[G0W0@r²SCAN, before the exciton] triclinic (H3O)K3(HSO4)4 in P1: calculated fundamental gap from G0W0 without electron–hole interaction = 9.73 eV
[G0W0@r²SCAN, before the exciton] rhombohedral LiLa2VO6 in R-3: calculated fundamental gap from G0W0 without electron–hole interaction = 3.28 eV
[G0W0@r²SCAN, before the exciton] calcite-type gallium borate: calculated fundamental gap from G0W0 without electron–hole interaction = 7.26 eV
[G0W0@r²SCAN, before the exciton] cubic Cs2CaSnBr6 in Fm-3m: calculated fundamental gap from G0W0 without electron–hole interaction = 5.14 eV
[G0W0@r²SCAN, before the exciton] orthorhombic Cs3TaS4 in Cmc2_1: calculated fundamental gap from G0W0 without electron–hole interaction = 4.74 eV
[G0W0@r²SCAN, before the exciton] double perovskite Ba2YSbO6 in Fm-3m: calculated fundamental gap from G0W0 without electron–hole interaction = 6.33 eV
[G0W0@r²SCAN, before the exciton] orthorhombic Sr2PdO3 in Immm: calculated fundamental gap from G0W0 without electron–hole interaction = 2.16 eV
[G0W0@r²SCAN, before the exciton] rhombohedral BaSrNCl in R-3m: calculated fundamental gap from G0W0 without electron–hole interaction = 2.72 eV
[G0W0@r²SCAN, before the exciton] bridgmanite (magnesium metasilicate): calculated fundamental gap from G0W0 without electron–hole interaction = 9.53 eV
[G0W0@r²SCAN, before the exciton] hexagonal ScHCl2 in P6_3/mmc: calculated fundamental gap from G0W0 without electron–hole interaction = 5.06 eV
[G0W0@r²SCAN, before the exciton] orthorhombic sodium hydroxide: calculated fundamental gap from G0W0 without electron–hole interaction = 6.86 eV
[G0W0@r²SCAN, before the exciton] tetragonal Li2CuGaP2 in P-4m2: calculated fundamental gap from G0W0 without electron–hole interaction = 1.22 eV
[G0W0@r²SCAN, before the exciton] orthorhombic BaZn2(BO3)2 in P2_12_12_1: calculated fundamental gap from G0W0 without electron–hole interaction = 6.22 eV
[G0W0@r²SCAN, before the exciton] triclinic Rb2Li2SnO4 in P-1: calculated fundamental gap from G0W0 without electron–hole interaction = 5.29 eV
[G0W0@r²SCAN, before the exciton] tetragonal caesium periodate (CsIO4) in I4_1/a: calculated fundamental gap from G0W0 without electron–hole interaction = 6.27 eV
[G0W0@r²SCAN, before the exciton] monoclinic Na2LiPO4 in Pc: calculated fundamental gap from G0W0 without electron–hole interaction = 8.38 eV
[G0W0@r²SCAN, before the exciton] cubic magnesium fluorosilicate (MgSiF6) in Fm-3m: calculated fundamental gap from G0W0 without electron–hole interaction = 13.33 eV
[G0W0@r²SCAN, before the exciton] monoclinic barium tetraborate (BaB4O7) in C2: calculated fundamental gap from G0W0 without electron–hole interaction = 9.88 eV
[G0W0@r²SCAN, before the exciton] orthorhombic lithium metaphosphate (LiPO3) in Pbcn: calculated fundamental gap from G0W0 without electron–hole interaction = 9.96 eV
[G0W0@r²SCAN, before the exciton] monoclinic MgSi(OH)6 in P2_1: calculated fundamental gap from G0W0 without electron–hole interaction = 9.48 eV
[G0W0@r²SCAN, before the exciton] rhombohedral RbScS2 in R-3m: calculated fundamental gap from G0W0 without electron–hole interaction = 3.47 eV
[G0W0@r²SCAN, before the exciton] LiGaS2 in I-42d: calculated fundamental gap from G0W0 without electron–hole interaction = 4.88 eV
[G0W0@r²SCAN, before the exciton] orthorhombic LiMg2AlF8 in Cmm2: calculated fundamental gap from G0W0 without electron–hole interaction = 12.95 eV
[G0W0@r²SCAN, before the exciton] orthorhombic Be2B2O5 in Cmc2_1: calculated fundamental gap from G0W0 without electron–hole interaction = 11.10 eV